{"compound": "Co3Ge2", "space_group": "P-6m2", "method": "PBEsol", "density of states within about 0.2 eV of the Fermi energy [states/eV per atom]": 0.948, "spin polarization P close to the Fermi level [%]": -31.83, "largest local magnetic moment (spin contribution) [μB]": 0.797}
{"compound": "cadmium tin phosphide", "space_group": "#160", "system": "(11-20) surface plane, 6.2 Å thick film", "lab value": "bulk CdSnP2 (chalcopyrite, I-42d): band gap 1.17 eV (298 K, direct)", "method": "PBEsol", "calculated VBM–CBM gap [eV]": 0.00}